Mg3RhIn3 (P63/mmc), point defect Zn_In, 1 in 12
functional: WC
density of states within about 0.4 eV of the Fermi level: 0.369 states/eV per atom

CaCuF6 (R-3), neutral point defect V_Cu, 32-atom cell
functional: HSE
density of states within about 0.4 eV of the Fermi level: 0.001 states/eV per atom
net spin moment of the cell: 1 μB
largest spin moment on one atom: 0.661 μB

WMo5Co7 (R3m)
functional: SOGGA11
density of states within about 0.4 eV of the Fermi level: 1.203 states/eV per atom
spin polarisation near the Fermi level: -3.58 %
largest spin moment on one atom: 0.710 μB

ZrWN (P4/nmm), neutral Zr vacancy, 24-atom cell
functional: r²SCAN
density of states within about 0.4 eV of the Fermi level: 0.743 states/eV per atom

Nb2NiSi2 (Immm), substitutional vanadium on the niobium site, 12.5% V
functional: TM
density of states within about 0.4 eV of the Fermi level: 0.379 states/eV per atom

Ti4As3 (I-43d), point defect Mn_Ti, 1 in 16
functional: GGA-PBEsol
density of states within about 0.4 eV of the Fermi level: 0.769 states/eV per atom
spin polarisation near the Fermi level: -1.19 %
net spin moment of the cell: 3.266 μB
largest spin moment on one atom: 2.866 μB

LaIr2PdAl4 (R-3m), point defect Ga_Al (13-fold site), 1 in 16
functional: HSE
density of states within about 0.4 eV of the Fermi level: 0.304 states/eV per atom

B1 AmP, neutral point defect P_Am, 32-atom cell
functional: DFT-LDA
density of states within about 0.4 eV of the Fermi level: 1.826 states/eV per atom
spin polarisation near the Fermi level: 95.13 %
net spin moment of the cell: 89.79 μB
largest spin moment on one atom: 5.699 μB

ScFe2Al4 (I4/mmm), point defect Tl_Al, 1 in 16
functional: mBEEF
density of states within about 0.4 eV of the Fermi level: 0.513 states/eV per atom
spin polarisation near the Fermi level: -10.91 %
net spin moment of the cell: 16.77 μB
largest spin moment on one atom: 2.294 μB

Nb7C3N4 (P-6m2), point defect P_N (site 2 of 2), 8.33% P
functional: WC
density of states within about 0.4 eV of the Fermi level: 0.484 states/eV per atom

SrAu4Zn6 (P-6m2)
functional: r²SCAN+SOC
density of states within about 0.4 eV of the Fermi level: 0.348 states/eV per atom

CaPtSiGe2 (I4mm)
functional: v2-sregTM
density of states within about 0.4 eV of the Fermi level: 0.311 states/eV per atom

Sc5RuAu4 (P4/mmm), point defect Lu_Sc (site 1 of 3), 20% Lu
functional: LAK
density of states within about 0.4 eV of the Fermi level: 0.547 states/eV per atom

Li5Tl2 (R-3m), point defect In_Tl, 1 in 8
functional: r²SCAN
density of states within about 0.4 eV of the Fermi level: 0.334 states/eV per atom

Lu4Sc2Zn5Si (Cm)
functional: r²SCAN
density of states within about 0.4 eV of the Fermi level: 0.589 states/eV per atom
energy of mixing from Sc6Zn5Si and Lu6Zn5Si in the Cmmm structure: 7.254 meV/atom

TiZn (P4/mmm), point defect Ta_Ti, 1 in 16
functional: GGA-PBEsol
density of states within about 0.4 eV of the Fermi level: 0.969 states/eV per atom